Computed values

Mo₄W₂Si₃ (space group C2, #5) / PET-OMat-S (machine-learned potential) / formation energy per atom 0.35 eV atom⁻¹
TlHgCl₃ (space group Pnma, #62) / HSE06 (remark: doubtful: it includes the strain energy of another functional's geometry) / formation energy per atom -0.87 eV atom⁻¹
TiSiGe (space group P2/c, #13) / LDA (remark: doubtful: it includes the strain energy of another functional's geometry) / formation energy per atom -0.57 eV atom⁻¹
Ti₂Ru₆B (space group Fm-3m, #225) / PBEsol / formation energy per atom -0.29 eV atom⁻¹
Nb₂Mo₃ (space group R-3m, #166) / HSE06 (remark: doubtful: it includes the strain energy of another functional's geometry) / formation energy per atom -0.13 eV atom⁻¹
Au₈Ag₃Ga₂ (space group Cmmm, #65) / BEEF-vdW (remark: doubtful: it includes the strain energy of another functional's geometry) / formation energy per atom 0.00 eV atom⁻¹
Cs₂SnZn₂Te₄ (space group C2/m, #12) / LDA (remark: doubtful: it includes the strain energy of another functional's geometry) / formation energy per atom -0.62 eV atom⁻¹
Cs₂CdPb (space group Cmcm, #63) / r2SCAN / formation energy per atom -0.29 eV atom⁻¹
Hf₃TiS₅Se₃ (space group Cm, #8) / PET-MAD-S 1.6+D3(BJ) (machine-learned potential) / formation energy per atom -1.69 eV atom⁻¹
Si₃GeS₄Se₄ (space group P1, #1) / SevenNet-l3i5+D3(BJ) (machine-learned potential) / formation energy per atom -0.51 eV atom⁻¹
KNaLi₄Ag₂I₈ (space group Cm, #8) / PET-MAD-S 1.6 (machine-learned potential) / formation energy per atom -1.26 eV atom⁻¹
In2Al2Se3Te (space group Pm) / rSCAN (remark: doubtful: it includes the strain energy of another functional's geometry) / formation energy per atom -0.69 eV atom⁻¹
CmCl3 (space group P63/m) / PBEsol / formation energy per atom -2.28 eV atom⁻¹
TiNb3Ga2 (space group Cmmm) / r2SCAN (remark: doubtful: it includes the strain energy of another functional's geometry) / formation energy per atom -0.30 eV atom⁻¹
Cd3SSeTe (space group Imm2) / MACE-MPA-0 (machine-learned potential) / formation energy per atom -0.57 eV atom⁻¹
UReB4 (space group Cmmm) / rVV10+SOC (remark: doubtful: it includes the strain energy of another functional's geometry) / formation energy per atom -0.54 eV atom⁻¹
PtCo₂RuAl₄ (space group I4/mmm, #139) / PBEsol / formation energy per atom -0.73 eV atom⁻¹
Ti₂Si (space group P6₃/mmc, #194) / mBEEF (remark: doubtful: it includes the strain energy of another functional's geometry) / formation energy per atom -0.59 eV atom⁻¹
Cs2CaCl4 (space group I4/mmm) / LAK (remark: doubtful: it includes the strain energy of another functional's geometry) / formation energy per atom -2.58 eV atom⁻¹
TiAu8 (space group I4/mmm) / r2SCAN / formation energy per atom -0.11 eV atom⁻¹
FeZn₂Al₃Ga₃ (space group P-62m, #189) / PET-OMat-S (machine-learned potential) / formation energy per atom -0.06 eV atom⁻¹
SrCO₃ (space group P2₁/m, #11) / LDA (remark: doubtful: it includes the strain energy of another functional's geometry) / formation energy per atom -2.56 eV atom⁻¹ [experiment: SrCO3 (Pnma): formation enthalpy = -1220.1 kJ/mol (298 K)]
ScAl2Si (space group I-4m2) / r2SCAN / formation energy per atom -0.40 eV atom⁻¹
MoSiGe (space group P3212) / r2SCAN / formation energy per atom -0.21 eV atom⁻¹